According to r2SCAN meta-GGA, a Ga atom (bonded to 4 O; 3.71 Å from the defect) at interstitial H (charge +1; as a hydroxyl; nearest metals Zn at 2.2 Å, Ga at 2.3 Å, In at 2.4 Å, In at 2.6 Å and Zn at 2.7 Å) in a-InGaZnO₄ (remark: such values missed their lab check; a learned potential made the glass) has a ⁷¹Ga quadrupole coupling C_Q (eQV_zz/h) of 18.9 MHz and a η (EFG) of 0.46.